Within ωB97X-D3(BJ), gaseous BFBr (name: bromofluoroboron) is found to have a harmonic wave number ν̃ of vibration 1 of 3 in order of increasing energy of 320 1/cm, a harmonic wave number ν̃ of vibration 2 of 3 in order of increasing energy of 687 1/cm and a harmonic wave number ν̃ of vibration 3 of 3 in order of increasing energy of 1337 1/cm.
The Ga<sub>Al</sub>–H<sub>i</sub> pair in aluminum nitride (charge +1, Cs symmetry, local vibrational mode: the only one, mainly a stretch of N-H) was studied in DFT-r2SCAN (remark: the structure may be metastable in r2SCAN), where its harmonic vibrational frequency equals 3582 1/cm, its wavenumber ν̃ in the harmonic approximation for ²H on the defect's H site equals 2606 1/cm and its harmonic wavenumber after ¹⁴N → ¹⁵N isotope substitution at an N site 1.01 Å from the defect H atom equals 3576 1/cm.
Within rev-vdW-DF2, the band of the umbrella of CH3 bonded to Ge (one mode per cell) at the reacting site after the step SiH3CH3(g) → SiH3* + CH3* (at neighbouring atoms of two dimers in one row (bare Ge and bare Ge)) on otherwise H-terminated Si(001)-2×1 (lateral cell size 2.4 nm²) (remark: the product may have lower forms) is found to have a harmonic frequency of 1200 1/cm.
The band of the O-H stretch of weakly hydrogen-bonded OH bonded to two Al (mixed with the O-H stretch of hydrogen-bonded OH bonded to two Al; one mode per cell) at the reacting site after the step O-H* + SiMe3Cl → O-SiMe3* + HCl on (0001)-oriented α-Al<sub>2</sub>O<sub>3</sub> with a hydroxylated surface (15.3 bridging OH sites/nm²) (lateral cell size 1.4 nm²) was studied in HSE06-D3(BJ) (remark: such values missed their lab check in r2SCAN+rVV10; the product may have lower forms), where its harmonic frequency equals 3916 1/cm.
The C<sub>O</sub>–C<sub>Si</sub> pair in quartz (silica) [P3<sub>2</sub>21] (charge +1, C1 symmetry, local vibrational mode: the 2nd highest of 3, shared by the defect's C and C) was studied in HSE06 at r2SCAN's lattice (remark: its lab check passed, but had no case like this), where its harmonic vibrational frequency equals 1517 1/cm.
Within HSE06 at r2SCAN's lattice, B on Si's site next to interstitial H in β-Si3N4 [P63/m] (charge 0, C1 symmetry, local vibrational mode: the highest of 4, mainly a stretch of N-H) is found to have a harmonic vibrational frequency of 3550 1/cm.
A P<sub>In</sub> center in indium phosphide (charge +2, Td symmetry, local vibrational mode: the highest of 2 found about its light atoms, 3-fold degenerate) was studied in DFT-r2SCAN (remark: further local modes may be missing), where its harmonic vibrational frequency equals 380 1/cm and its ω<sub>harm</sub> (64-site cell, 1 k-point) equals 384 1/cm.
Within DFT-PBEsol, the band of the skeletal bend at Mo bonded to five C and O (mixed with the skeletal bend at O bonded to C and Hf; skeletal bend at C bonded to Mo and O; the 3rd highest in wavenumber of 3 such; one mode per cell) at the reacting site after the step Mo(CO)6 → Mo(CO)5* + CO on hydroxylated monoclinic HfO<sub>2</sub>(-111) slab carrying 2.3 bridging and 2.3 terminal OH groups per square nanometer (lateral cell size 1.3 nm²) (remark: such values missed their lab check in r2SCAN+rVV10; the product may have lower forms) is found to have a harmonic frequency of 541 1/cm.
The C<sub>i</sub>–O<sub>i</sub> pair in 4H-silicon carbide (4H polytype, charge 0, C1 symmetry, local vibrational mode: the 3rd highest of 6, shared by the defect's C and O) was studied in RPBE at r2SCAN's lattice, where its harmonic vibrational frequency equals 1003 1/cm.
gaseous ZrClBr2⁻ (triplet, anion of: dibromochlorozirconium) was studied in ωB97X-D3(BJ) (remark: a ground state's spin is unsure), where its harmonic wave number ν̃ of vibration 1 of 6 in order of increasing energy equals 32 1/cm, its harmonic wave number ν̃ of vibration 2 of 6 in order of increasing energy equals 52 1/cm, its harmonic wave number ν̃ of vibration 3 of 6 in order of increasing energy equals 52 1/cm, its harmonic wave number ν̃ of vibration 4 of 6 in order of increasing energy equals 208 1/cm, its harmonic wave number ν̃ of vibration 5 of 6 in order of increasing energy equals 228 1/cm and its harmonic wave number ν̃ of vibration 6 of 6 in order of increasing energy equals 342 1/cm.
gaseous TiF(OH)⁺ (doublet, cation of: fluoro(hydroxo)titanium) was studied in ωB97X-D3(BJ), where its harmonic wave number ν̃ of vibration 1 of 6 in order of increasing energy equals 132 1/cm, its harmonic wave number ν̃ of vibration 2 of 6 in order of increasing energy equals 496 1/cm, its harmonic wave number ν̃ of vibration 3 of 6 in order of increasing energy equals 504 1/cm, its harmonic wave number ν̃ of vibration 4 of 6 in order of increasing energy equals 786 1/cm, its harmonic wave number ν̃ of vibration 5 of 6 in order of increasing energy equals 901 1/cm and its harmonic wave number ν̃ of vibration 6 of 6 in order of increasing energy equals 3852 1/cm.
Within rev-vdW-DF2, the band of the O-H stretch of hydrogen-bonded OH bonded to Si (the higher in wavenumber of 2 such; one mode per cell) on amorphous Si<sub>2</sub>N<sub>2</sub>O with 1.7 NH<sub>2</sub>/nm², 3.4 OH/nm² and 3.4 NH/nm² (lateral cell size 1.2 nm²) (remark: such values missed their lab check in r2SCAN+rVV10; one small patch, and a learned potential made the glass) is found to have a harmonic frequency of 3521 1/cm.
The Zn<sub>Ga</sub>–H<sub>i</sub> pair in gallium phosphide (charge 0, C3v symmetry, local vibrational mode: the highest of 4, mainly a stretch of P-H) was studied in PBEsol at r2SCAN's lattice, where its ω<sub>harm</sub> (64-site cell, 1 k-point) equals 2343 1/cm.
Within RPBE at r2SCAN's lattice, the V<sub>N</sub>–H<sub>i</sub> pair in gallium nitride (charge +2, C3v symmetry, local vibrational mode: the highest of 2, 2-fold degenerate) (remark: the H fills the vacancy; may lie within the host's longitudinal optical band) is found to have an ω<sub>harm</sub> (72-site cell, 1 k-point) of 772 1/cm.
Within RPBE at r2SCAN's lattice, N on O's site next to interstitial H in monoclinic ZrO2 [P21/c] (charge +2, at a 3-fold site of O, C1 symmetry, local vibrational mode: the highest of 3, mainly a stretch of N-H) is found to have a harmonic vibrational frequency of 3331 1/cm.
gaseous InO(OH) (name: hydroxooxoindium) was studied in ωB97X-D3(BJ), where its harmonic wave number ν̃ of vibration 1 of 6 in order of increasing energy equals 159 1/cm, its harmonic wave number ν̃ of vibration 2 of 6 in order of increasing energy equals 162 1/cm, its harmonic wave number ν̃ of vibration 3 of 6 in order of increasing energy equals 635 1/cm, its harmonic wave number ν̃ of vibration 4 of 6 in order of increasing energy equals 814 1/cm, its harmonic wave number ν̃ of vibration 5 of 6 in order of increasing energy equals 844 1/cm and its harmonic wave number ν̃ of vibration 6 of 6 in order of increasing energy equals 3889 1/cm.
The band of the symmetric C-H stretch of CH2 bonded to C and N (2 modes per cell) at the reacting site after the step Ge-H* + Hf(NEtMe)4 → Ge-Hf(NEtMe)3* + HNEtMe on H-passivated Ge(100)-2×1 surface made up of H–Ge–Ge–H dimers (lateral cell size 1.3 nm²) was studied in DFT-PBEsol (remark: the product may have lower forms), where its mean harmonic wavenumber weighted by IR intensity equals 2857 1/cm.
Within ωB97X-D3(BJ), gaseous SiHBrI (name: bromoiodosilyl radical) is found to have a harmonic wave number ν̃ of vibration 1 of 6 in order of increasing energy of 99 1/cm, a harmonic wave number ν̃ of vibration 2 of 6 in order of increasing energy of 369 1/cm, a harmonic wave number ν̃ of vibration 3 of 6 in order of increasing energy of 462 1/cm, a harmonic wave number ν̃ of vibration 4 of 6 in order of increasing energy of 602 1/cm, a harmonic wave number ν̃ of vibration 5 of 6 in order of increasing energy of 728 1/cm and a harmonic wave number ν̃ of vibration 6 of 6 in order of increasing energy of 2216 1/cm.
P on In's site in bixbyite In2O3 [Ia-3] (charge +2, C2 symmetry, local vibrational mode: the 3rd highest of 4) was studied in RPBE at r2SCAN's lattice (remark: its lab check passed, but had no case like this), where its harmonic vibrational frequency equals 849 1/cm.
A H<sub>i</sub> center in monoclinic ordered Hf<sub>0.5</sub>Zr<sub>0.5</sub>O<sub>2</sub> [Pc] (polar orthorhombic phase, Hf and Zr in alternate (001) planes, charge +1, C1 symmetry, local vibrational mode: the 2nd highest of 3, a bend or wag of H across its bond to O) was studied in RPBE at r2SCAN's lattice, where its harmonic vibrational frequency equals 940 1/cm.
Within DFT-PBEsol, the band of the C-H stretch of CH bonded to three C (mixed with the motion of the slab's own bonds; 16 modes per cell) on diamond(111), with one H on each top C atom (0.9 nm² cell) is found to have a mean harmonic wavenumber weighted by IR intensity of 2877 1/cm.
Within HSE06 at r2SCAN's lattice, N on O's site next to N on O's site in InGaZnO4 [P2/m] (Ga and Zn ordered in rows, charge -1, C1 symmetry, local vibrational mode: the 2nd highest of 2) (remark: its lab check passed, but had no case like this; may lie within the host's longitudinal optical band) is found to have a harmonic vibrational frequency of 716 1/cm.